4H-carborundum in #186, native C interstitial (C(i)), 4H polytype, charge -1, Cs symmetry, local vibrational mode: the 2nd highest of 4 | DFT-r2SCAN | harmonic vibrational frequency shift on substituting ¹³C for the defect's ¹²C: -32.6 1/cm
diamond cubic Si in Fd-3m, As on Si's site next to interstitial N, charge 0, Cs symmetry, local vibrational mode: the 2nd highest of 3 | DFT-r2SCAN | Δω_harm (¹⁴N → ¹⁵N at the defect N): -11.3 1/cm | harmonic frequency shift on substituting ³⁰Si for ²⁸Si at a neighboring site 1.73 Å from the defect N atom: -6.9 1/cm